As4CdSi2Zn (space group I-4, tetragonal), carriers: holes by PBEsol, with HSE06's band energies → percentage of hole resistivity due to acoustic phonon scattering (rounded to the nearest 5%) 10 %, hole DOS effective mass from the HSE06 band structure 0.46 m₀